1. BaAcF5 (C2/c): r²SCAN shifted to the HSE06 gap onset of direct absorption at 1 per μm 8.91 eV, calculated onset above band gap 0.21 eV, onset of direct absorption at 10 per μm 9.53 eV, direct absorption at 589 nm 0.00 per μm, efficiency of an ideal solar cell 0.5 μm thick by direct absorption 0.0 %
2. Cs2DyCl5 (Pnma): r²SCAN+rVV10 shifted to the HSE06 gap (remark: 4f levels left out) onset of direct absorption at 1 per μm 6.21 eV, calculated onset above band gap 0.05 eV, onset of direct absorption at 10 per μm 6.77 eV, direct absorption at 589 nm 0.00 per μm, efficiency of an ideal solar cell 0.5 μm thick by direct absorption 0.0 %
3. Ni(N$_{2}$H$_{4}$)$_{3}$(NO$_{3}$)$_{2}$ (P$\bar{3}$c1): r²SCAN+rVV10 shifted to the HSE06 gap onset of direct absorption at 1 per μm 4.43 eV, calculated onset above band gap 0.04 eV, onset of direct absorption at 10 per μm 4.50 eV, direct absorption at 589 nm 0.00 per μm, efficiency of an ideal solar cell 0.5 μm thick by direct absorption 0.0 %
4. LiCrGeO$_{4}$ (Imma): r²SCAN+U shifted to the HSE06 gap onset of direct absorption at 1 per μm 5.27 eV, calculated onset above band gap 0.78 eV, onset of direct absorption at 10 per μm 6.16 eV, direct absorption at 589 nm 0.00 per μm, efficiency of an ideal solar cell 0.5 μm thick by direct absorption 0.0 %
5. C12H12O2S (P1): r²SCAN+rVV10 shifted to the HSE06 gap onset of direct absorption at 1 per μm 3.40 eV, calculated onset above band gap 0.09 eV, onset of direct absorption at 10 per μm 4.81 eV, direct absorption at 589 nm 0.00 per μm, efficiency of an ideal solar cell 0.5 μm thick by direct absorption 1.6 %
6. CoGa2S4 (I-42m): r²SCAN shifted to the HSE06 gap onset of direct absorption at 1 per μm 3.26 eV, calculated onset above band gap 0.17 eV, onset of direct absorption at 10 per μm 3.38 eV, direct absorption at 589 nm 0.00 per μm, efficiency of an ideal solar cell 0.5 μm thick by direct absorption 2.4 %
7. Na$_{2}$PbUO$_{6}$ (R3): r²SCAN shifted to the HSE06 gap onset of direct absorption at 1 per μm 3.22 eV, calculated onset above band gap 0.30 eV, onset of direct absorption at 10 per μm 3.59 eV, direct absorption at 589 nm 0.00 per μm, efficiency of an ideal solar cell 0.5 μm thick by direct absorption 2.6 %
8. melilite-type Ho$_{2}$Be$_{2}$SiO$_{7}$: r²SCAN shifted to the HSE06 gap (remark: 4f levels left out) onset of direct absorption at 1 per μm 6.93 eV, calculated onset above band gap 0.03 eV, onset of direct absorption at 10 per μm 7.80 eV, direct absorption at 589 nm 0.00 per μm, efficiency of an ideal solar cell 0.5 μm thick by direct absorption 0.0 %
9. AgSbF$_{6}$ (R$\bar{3}$): r²SCAN shifted to the HSE06 gap onset of direct absorption at 1 per μm 4.16 eV, calculated onset above band gap 0.36 eV, onset of direct absorption at 10 per μm 5.25 eV, direct absorption at 589 nm 0.00 per μm, efficiency of an ideal solar cell 0.5 μm thick by direct absorption 0.0 %
10. C$_{10}$H$_{4}$Ba$_{2}$O$_{9}$ (C2/c): r²SCAN+rVV10 shifted to the HSE06 gap onset of direct absorption at 1 per μm 3.77 eV, calculated onset above band gap 0.02 eV, onset of direct absorption at 10 per μm 4.02 eV, direct absorption at 589 nm 0.00 per μm, efficiency of an ideal solar cell 0.5 μm thick by direct absorption 0.3 %
11. C$_{2}$H$_{2}$N$_{4}$O$_{12}$ (P2$_{1}$/c): r²SCAN+rVV10 shifted to the HSE06 gap onset of direct absorption at 1 per μm 5.96 eV, calculated onset above band gap 0.07 eV, onset of direct absorption at 10 per μm 6.10 eV, direct absorption at 589 nm 0.00 per μm, efficiency of an ideal solar cell 0.5 μm thick by direct absorption 0.0 %
12. LaOS (I4/mmm): r²SCAN shifted to the HSE06 gap onset of direct absorption at 1 per μm 3.65 eV, calculated onset above band gap 0.61 eV, onset of direct absorption at 10 per μm 4.36 eV, direct absorption at 589 nm 0.00 per μm, efficiency of an ideal solar cell 0.5 μm thick by direct absorption 1.9 %